Compound	Space group	Theory	Computed band gap [eV]
MoRu3Si2	P4/mmm	hybrid DFT (HSE06)	0.00
SrTi2C2	I4/mmm	hybrid DFT (HSE06)	0.00